Computed values

Sc8BiSbTe6 (Fmm2) was studied in r²SCAN, where its formation energy per atom equals -1.3 eV/atom.
Within HSE, a (10-11) slab of AlP3 (R-3m, No. 166) (film 10.2 angstroms in thickness) is found to have a calculated Eg (direct) of 1.509 eV.
LaPbRuSi (P21/m, No. 11) was studied in vdW-DF-cx, where its density of states within about 0.4 eV of the Fermi energy equals 0.458 states/eV per atom.
Within GGA-PBEsol, Ag2AuF6Ga (C2/m, No. 12) is found to have a calculated E_gap of 1.2 eV.
A (001) slab of AuCu2Pd2 (C2/m, No. 12) (film 8.6 angstroms in thickness) was studied in GGA-PBEsol, where its density of states within about 0.2 eV of the Fermi energy equals 0.489 states/eV per atom.
Within GGA-PBEsol, RbScGeCl6 (P312) is found to have a Voigt–Reuss–Hill shear modulus of 5.51 GPa, a polycrystalline Young's modulus (Hill) of 14.90 GPa, a single-crystal elastic constant C11 of 32.88 GPa, a single-crystal elastic constant C12 of 22.01 GPa and a single-crystal elastic constant C13 of 12.03 GPa.
Within r²SCAN, a (100) slab of Pd2Pt2Sn (t_film ≈ 9 Å, surface ∥ parent {100}_tet, Ni replacing the outermost Pd) (remark: doubtful) is found to have an E_vac − EF of 4.6 eV.
A neutral magnesium monovacancy (V_Mg) in Cd2MgSe4Zn (P-42m, No. 111) (pure-element reservoirs, 32-atom supercell) was studied in GGA-PBEsol, where its defect formation energy equals 4.6 eV.
Within DD-r²SCANH, a cadmium substitutional on sodium (Cd_Na) in BNaO4Ti (I-4, No. 82) (substituted fraction x = 1/5) is found to have a calculated widest gap in the density of states around EF of 4.067 eV, a calculated energy separation between the highest filled and lowest empty states of 2.585 eV, a M_tot per cell of 1 Bohr magnetons and a maximum local spin moment of 0.352 Bohr magnetons.
Within r²SCAN+D3(BJ), a (100) slab of InScZr (I4mm, No. 107) (film 8.2 angstroms in thickness) is found to have an E_vac − EF of 3.0 eV.
Within PET-OMat-S (machine-learned potential), a titanium substitutional on manganese (Ti_Mn) in Ge2MnSe4 (R-3m, No. 166) (substituted fraction x = 1/4) (remark: doubtful: it includes the strain energy of another functional's geometry) is found to have a substitution energy E_sub of -1.5 eV.
Within GGA-PBEsol, a (001) slab of titanium diselenide (Fd-3m, No. 227) (film 5.0 angstroms in thickness) is found to have an ionization energy of 5.5 eV.
Within r²SCAN, a neutral nitrogen monovacancy (V_N) (site 2 of 3) in C4Hf6N3Nb (Cm, No. 8) (pure-element reservoirs, 42-atom supercell) (remark: doubtful: it includes the strain energy of another functional's geometry) is found to have a defect formation energy of 2.6 eV.
The (010) surface of VO2 (P-1) (10.0 Å film) was studied in GGA-PBEsol, where its total magnetic moment per atom equals 0.3 μ_B/atom.
Within HSEsol, a (010) slab of Co2Ni3Pt (Amm2, No. 38) (film 3.9 angstroms in thickness) (remark: doubtful: the run may have ended in a false, metastable or unconverged electronic or spin state) is found to have a density of states within about 0.2 eV of the Fermi energy of 0.185 states/eV per atom, a spin polarization near the Fermi level of 11.02 % and a maximum local spin moment of 2.305 Bohr magnetons.
Within r²SCAN, a (10-10) slab of GeNi6Zn2 (P-62m, No. 189) (film 11.7 angstroms in thickness) is found to have an average nearest-neighbour interatomic distance of 2.401 angstrom, a geometric slab thickness excluding atomic radii of 9.916 angstrom and a shortest interatomic distance of 2.353 angstrom.